Computed values

C32H30Mn2N2O10 in P-1 by r2SCAN+rVV10 => DOS effective mass m_d* of the conduction band 16 m0, effective conduction band density of states (300 K) 1.7e+21 cm^-3, energy separation to the next conduction band of the same spin 1.49 eV, m_dh* 17 m0, valence band effective density of states N_v at 300 K 1.8e+21 cm^-3, ΔE to next VB (same spin) 0.49 eV
Li3FeCuH6 in R-3m by DFT (r2SCAN) => DOS effective mass m_d* of the conduction band 1.8 m0, effective conduction band density of states (300 K) 5.9e+19 cm^-3, energy offset of the second conduction band from the first 0.00 eV, effective mass of a hole (m*_h) 6.3 m0, m_dh* 22 m0, valence band effective density of states N_v at 300 K 2.5e+21 cm^-3